Rh at the (101̄2)[12̄10] symmetric tilt grain boundary of hcp Ru, Ru substitutional site, 1.9 Å off the boundary plane, 1 solute/0.69 nm² | DFT-r2SCAN (remark: this method missed its lab check) | segregation energy relative to a substitutional site in bulk Ru (negative = favorable segregation) 0.00 eV